First-principles data

formula	symmetry	theory	volume per atom [Å³/atom]
Al4 Cu5	I4/mmm	r²SCAN	12.9
Nb3 Ta5	Im-3m	PET-OMat-S (machine-learned potential)	18.3
Ti3Se5	C2/c	PET-OMat-S (machine-learned potential)	21.0
Ti15In6Bi2As	Fmmm	HSE	18.1